{"compound": "Re2NbTa3", "space_group": "P4/mmm", "method": "HISS", "volume [Å³ per atom]": 16.7}